Computed values

Within MACE-MPA-0 (machine-learned potential), Mn2IrAl (F-43m) is found to have a formation enthalpy of -0.38 eV/atom. Ba3Pb5Si4O16 (Pm) was studied in r²SCAN, where its formation enthalpy equals -2.55 eV/atom. Co3Ni3Cu (P63/m) was studied in HSE (remark: doubtful: it includes the strain energy of another functional's geometry), where its formation enthalpy equals -0.02 eV/atom. Nb6ON5 (I4/mmm) was studied in SOGGA, where its formation enthalpy equals -1.05 eV/atom. HgMg2Zn2SeTe4 (Cm) was studied in LDA (remark: doubtful: it includes the strain energy of another functional's geometry), where its formation enthalpy equals -0.49 eV/atom. Within vdW-DF3-opt1, RbSnTe2S (P-1) (remark: doubtful: it includes the strain energy of another functional's geometry) is found to have a formation enthalpy of -0.59 eV/atom. Within r²SCAN, Ni2Pt2TiSi3 (P2) is found to have a formation enthalpy of -0.47 eV/atom. Within GGA-PBEsol, PbTiAlSnO6 (Pm) is found to have a formation enthalpy of -2.22 eV/atom. Within r²SCAN, In3AlAs2Sb2 (P3m1) is found to have a formation enthalpy of -0.29 eV/atom. Within GGA-PBEsol, HfZr2Co3 (P-3m1) (remark: doubtful) is found to have a formation enthalpy of -0.33 eV/atom. YScSe2 (P-3m1) was studied in PET-OMat-S (machine-learned potential), where its formation enthalpy equals -1.66 eV/atom. Within PET-OMat-S (machine-learned potential), Zr3NbPd2 (P4/mmm) is found to have a formation enthalpy of -0.42 eV/atom. Within SevenNet-l3i5 (machine-learned potential), Zr2S3 (C2/m) is found to have a formation enthalpy of -1.62 eV/atom. Within r²SCAN, MgCdHg2Te4 (R3m) is found to have a formation enthalpy of -0.50 eV/atom. Within PET-MAD-S 1.6+D3(BJ) (machine-learned potential), FrTlCl3 (Fm-3m) is found to have a formation enthalpy of -1.66 eV/atom. CdZn3Se2Te2 (P3m1) was studied in LDA (remark: doubtful: it includes the strain energy of another functional's geometry), where its formation enthalpy equals -0.46 eV/atom. YSc2S3 (P-3m1) was studied in BEEF-vdW (remark: doubtful: it includes the strain energy of another functional's geometry), where its formation enthalpy equals -1.94 eV/atom. Ba2As3P3 (Cm) was studied in rVV10 (remark: doubtful: it includes the strain energy of another functional's geometry), where its formation enthalpy equals -0.63 eV/atom. Within SevenNet-l3i5 (machine-learned potential), Pd6SnTe2 (P-62m) is found to have a formation enthalpy of -0.39 eV/atom. Sc3InN2 (P63/mmc) was studied in r²SCAN, where its formation enthalpy equals -1.66 eV/atom. Within rVV10, Ag3PSe4 (Pmn21) (remark: doubtful: it includes the strain energy of another functional's geometry) is found to have a formation enthalpy of -0.05 eV/atom. Within HSE, HfTi2SiC4 (P3m1) is found to have a formation enthalpy of -0.25 eV/atom. Na2PSe3 (Cmce) was studied in SevenNet-0 (machine-learned potential), where its formation enthalpy equals -0.73 eV/atom. CoAg2Cu (P3m1) was studied in MACE-MPA-0 (machine-learned potential), where its formation enthalpy equals 0.20 eV/atom.